Computed values

SiC(CH3)(NCH3)2 adsorbed on the Ru(10-11) surface
functional: rev-vdW-DF2
shortest N–Ru bond length between adsorbate and surface: 2.07 Å
shortest Si–Ru bond length between adsorbate and surface: 2.38 Å
longest C–N bond in the adsorbed species: 1.49 Å
d_C–C of the adsorbed species: 1.52 Å
C-Si bond length of the adsorbed species: 2.04 Å